Simulation summary

- Na2AuGaF6 (C2/m): PET-MAD-S 1.6 (machine-learned potential) (remark: without LO-TO splitting) highest zone-center phonon 564 cm⁻¹
- La<sub>2</sub>Ir<sub>3</sub>PdSi<sub>4</sub> (P-4m2): r²SCAN (remark: without LO-TO splitting) highest zone-center phonon 340 cm⁻¹
- InBr (Cmcm): r²SCAN (remark: without LO-TO splitting) highest zone-center phonon 96 cm⁻¹
- Cd<sub>2</sub>SnS<sub>2</sub>Te (I4/mmm): PET-MAD-S 1.6 (machine-learned potential) (remark: without LO-TO splitting) highest zone-center phonon 282 cm⁻¹
- In<sub>3</sub>Ga<sub>2</sub>P<sub>2</sub>Bi<sub>3</sub> (R3m): PET-OMat-S (machine-learned potential) (remark: without LO-TO splitting) highest zone-center phonon 293 cm⁻¹
- Mn<sub>4</sub>Fe<sub>2</sub>PbSn (P-4m2): SevenNet-l3i5 (machine-learned potential) (remark: not the ground state; doubtful: it relaxed to a cell whose proportions differ from the given one's by over 8%; without LO-TO splitting) highest zone-center phonon 254 cm⁻¹
- Lu2TeS (R3m): PET-OMat-S (machine-learned potential) (remark: without LO-TO splitting) highest zone-center phonon 294 cm⁻¹
- NiTeMoO<sub>6</sub> (P2<sub>1</sub>2<sub>1</sub>2): rVV10 (remark: not the ground state; without LO-TO splitting) highest zone-center phonon 921 cm⁻¹